Computed values

DFT-LDA run on Mn2FeCo [Imm2] finished: heat of formation = 0.1 eV/atom
PET-OMat-S (machine-learned potential) run on Hf₂CoPd₉ [P4/mmm] finished: heat of formation = -0.6 eV/atom
AM05 run on Pt6GeSi2 [Cmmm] (remark: doubtful: it includes the strain energy of another functional's geometry) finished: heat of formation = -0.6 eV/atom
PET-OMat-S (machine-learned potential) run on HfZr₆In [Cmmm], Cmmm ordering finished: heat of formation = -0.1 eV/atom